Within LAK on r²SCAN geometries, an O atom (bonded to 2 Ga and 1 Zn at 1.85 to 1.99 Å) in a-GaZnO (Ga:Zn = 1:1) (defect-free quenched configuration #5) (remark: such values missed their lab check; a learned potential made the glass) is found to have a ¹⁷O C_Q of 4.71 MHz.